Compound & Symmetry & System & Functional & Result \\
\hline
CsAgAu$_{2}$Se$_{2}$ & C2/m, monoclinic & (001) biaxial strain, ε$_{∥}$ = +1.6%, ε$_{⊥}$ = 0 & PBEsol & hole effective mass m$_{h}$* harmonically averaged over directions 0.447 mₑ; elastic strain energy 1.848 meV/atom; average in-plane stress (tensile positive) 0.609 GPa \\
AuSbO$_{2}$ & R$\bar{3}$m, rhombohedral & - & AM05 & density of states N(E) averaged over approximately E$_{F}$ ± 0.2 eV 0.865 states/eV per atom; average Fermi velocity 3.471 10⁵ m/s \\